Formula; Case; Functional; Remark; Result
Si0.5Ge0.5(100)-(2×1), with one H on each dimer atom; reaction Ge-H* + RuCp2 → Ge-Ru(C5H5)* + CpH (RuCp2 = bis(cyclopentadienyl)ruthenium), 1.22 nm² cell; r2SCAN+rVV10; "not checked against measurements; one random arrangement of the alloy"; "reaction energy from the separated reactants to the adsorbed products 1.08 eV; ΔE_rxn (separated reactants → separated products) 1.92 eV; energy cost of desorbing the volatile by-product 0.83 eV"
bare TiN(100) slab; "H2O adsorbed on a full inhibitor layer of butylphosphonic acid (bound by BuPO3H2 → PC4H10O3* + ½ H2; 5.6 per nm²), 1.78 nm² supercell"; transition-state theory on r2SCAN+rVV10; "this method missed its lab check on layers' densities and losses; its electronic state is in doubt"; "k_B T² d ln k_des/dT for molecular desorption at 250 °C 0.04 eV; log10 of the desorption prefactor of the molecularly adsorbed species in s⁻¹ at 250 °C 13.2; log10 of the molecular desorption rate constant in s⁻¹ at 150 °C 12.7; log10 of the molecular desorption rate constant in s⁻¹ at 250 °C 12.8; log10 of the molecular desorption rate constant in s⁻¹ at 350 °C 12.9; log10 of the molecular desorption rate constant in s⁻¹ at 450 °C 12.9"
a-SiO2 with a surface OH coverage of 4.1 per nm²; "reaction O-H* + HfCl4 → O-HfCl3* + HCl at a full inhibitor layer of (tert-butyl)(dimethylamino)dimethylsilane (bound by SiMe2(tBu)(NMe2) + H* → SiC6H15* + C2H7N; 2.1 per nm²), less one molecule per cell,, 1.45 nm² supercell"; rev-vdW-DF2//r2SCAN+rVV10; "not checked against measurements; one patch of a glass that a learned potential made; the slab has a lower form"; "transition-state level, with the zero of energy at the separated reactants -0.33 eV; E_a from the adsorbed state 0.52 eV; E_TS(inhibited) − E_TS(uninhibited), each at its best site 0.14 eV; reaction energy from the separated reactants to the adsorbed products -0.47 eV; ΔE_rxn (separated reactants → separated products) -0.30 eV"
clean Ru(0001) surface; "reaction Ru(tmm)(CO)3 → Ru(tmm)(CO)2* + CO* (Ru(tmm)(CO)3 = tricarbonyl(trimethylenemethane)ruthenium) at a full inhibitor layer of (dimethylamino)dimethyl(octyl)silane (bound by SiMe2(nOct)(NMe2) → SiC12H28N* + ½ H2; 1.9 per nm²), less one molecule per cell,, 1.57 nm² supercell"; optB88-vdW//r2SCAN+rVV10; "not checked against measurements; from a constrained structure, not a true saddle; the reference layer relaxed to a lower form; the top may be a constrained point on the way into the layer"; "transition-state level, with the zero of energy at the separated reactants -0.02 eV; E_TS(inhibited) − E_TS(uninhibited), each at its best site 3.13 eV"
bare Rh(111); "reaction Ru(tmm)(CO)3 → C7H5O3Ru* + H* (by C-H scission; Ru(tmm)(CO)3 = tricarbonyl(trimethylenemethane)ruthenium) at a full inhibitor layer of (dimethylamino)trimethylsilane (bound by SiMe3(NMe2) → SiC5H14N* + ½ H2; 2.0 per nm²), less one molecule per cell,, 0.99 nm² cell"; rev-vdW-DF2//r2SCAN+rVV10; "not checked against measurements; its electronic state is in doubt; r2SCAN+rVV10's magnetism here may be an artefact"; "transition-state level, with the zero of energy at the separated reactants -2.38 eV; E_TS(inhibited) − E_TS(uninhibited), each at its best site 0.49 eV; reaction energy from the separated reactants to the adsorbed products -2.97 eV"
ZnO(0001) (wurtzite, hydroxylated, bridging OH 5.6/nm²); "reaction [C6H6N]* + Ru(EtCp)2 → EtCp* + [C6H6N]Ru(EtCp) (Ru(EtCp)2 = bis(ethylcyclopentadienyl)ruthenium) at a full inhibitor layer of aniline (bound by aniline + OH* → C6H6N* + H2O; 4.9 per nm²), supercell area 1.44 nm², p_gas = 10 Pa"; transition-state theory on r2SCAN+rVV10; "not checked against measurements; a surface atom is drawn up, over an unknown barrier; from a constrained structure, not a true saddle; the polar slab has an unscreened field; with estimated vibrations"; "Arrhenius activation energy at 250 °C, relative to the adsorbed state 5.84 eV; lg(A/s⁻¹) for the forward reaction of the adsorbed reactant, T = 250 °C 13.6; base-10 logarithm of the unimolecular rate constant from the adsorbed state in s⁻¹ at 250 °C -42.6; log10 γ (γ = reaction probability per collision) at 250 °C -54.4"
clean Mo(110) surface; "reaction ZnEt2 → ZnEt* + Et* (ZnEt2 = diethylzinc) at a full inhibitor layer of butanethiol (bound by BuSH → C4H9S* + ½ H2; 5.9 per nm²), 1.54 nm² supercell"; r2SCAN+rVV10; "not checked against measurements; from a constrained structure, not a true saddle; the inhibitors move aside, over an unknown barrier; the top may be a constrained point on the way into the layer"; "transition-state level, with the zero of energy at the separated reactants 1.22 eV; E_TS(inhibited) − E_TS(uninhibited), each at its best site 3.23 eV"
clean W(110) surface; "reaction MoCl5 → MoCl4* + Cl* at a full inhibitor layer of imidazole (bound by imidazole → C3H3N2* + ½ H2; 6.1 per nm²), less one molecule per cell,, supercell area 1.48 nm², p_gas = 10 Pa"; transition-state theory on rev-vdW-DF2//r2SCAN+rVV10; "not checked against measurements; each molecule is taken to wait as the bound ion; the adsorbed precursor is ionized, so this holds only at about one per cell; the inhibitors move aside, over an unknown barrier; with estimated vibrations"; log10 of the gross forward rate per site in s⁻¹ at 400 °C, not corrected for the reverse reaction 4.1
OH-terminated a-MoO3 (4.1 OH/nm²) as a model for molybdenum native oxide; "tricarbonyl(trimethylenemethane)ruthenium adsorbed on a full inhibitor layer of pyridine (bound by pyridine → C5H4N* + H*; 2.0 per nm²), less one molecule per cell,, 1.46 nm² supercell"; transition-state theory on r2SCAN+rVV10; "not checked against measurements; one patch of a glass that a learned potential made; with estimated vibrations"; "k_B T² d ln k_des/dT for molecular desorption at 250 °C 0.69 eV; log10 of the desorption prefactor of the molecularly adsorbed species in s⁻¹ at 250 °C 17.6; log10 of the molecular desorption rate constant in s⁻¹ at 150 °C 9.4; log10 of the molecular desorption rate constant in s⁻¹ at 250 °C 11.0; log10 of the molecular desorption rate constant in s⁻¹ at 350 °C 12.0"
OH-terminated disordered RuO2 layer on Ru(0001) at 3.8 OH/nm², modelling native ruthenium oxide; "reaction O-H* + Ru(tmm)(CO)3 → O-Ru(CO)3(tmm·H)* (Ru(tmm)(CO)3 = tricarbonyl(trimethylenemethane)ruthenium) at a full inhibitor layer of acetylacetone (enol) (bound by Hacac + OH* → C5H7O2* + H2O; 2.5 per nm²), less one molecule per cell,, 1.57 nm² supercell"; r2SCAN+rVV10; "not checked against measurements; one patch of a glass that a learned potential made"; reaction energy from the separated reactants to the adsorbed products -0.71 eV
amorphous HfO2 with 6.7 OH per nm²; "reaction [C7H7N]H* + Hf(NMe2)4 → [C7H7N]Hf(NMe2)3* + HNMe2 (Hf(NMe2)4 = tetrakis(dimethylamido)hafnium) at a full inhibitor layer of p-toluidine (bound by toluidine + OH* → C7H8N* + H2O; 4.2 per nm²), 1.19 nm² cell, gas at 10 Pa"; transition-state theory on rev-vdW-DF2//r2SCAN+rVV10; "not checked against measurements; from a constrained structure, not a true saddle; one patch of a glass that a learned potential made; with estimated vibrations"; base-10 logarithm of the unimolecular rate constant from the adsorbed state in s⁻¹ at 250 °C -38.8
Si(100)(2×1) saturated with one NH2/H pair per dimer (all NH2 on one side of the row); "reaction [C4H9S]* + Hf(NMe2)4 → NMe2* + [C4H9S]Hf(NMe2)3 (Hf(NMe2)4 = tetrakis(dimethylamido)hafnium) at a full inhibitor layer of butanethiol (bound by BuSH + NH2* → C4H9S* + NH3; 3.4 per nm²), less one molecule per cell,, supercell area 1.18 nm², p_gas = 10 Pa"; transition-state theory on optB88-vdW//r2SCAN+rVV10; "not checked against measurements; from a constrained structure, not a true saddle; with estimated vibrations"; base-10 logarithm of the unimolecular rate constant from the adsorbed state in s⁻¹ at 250 °C -1.4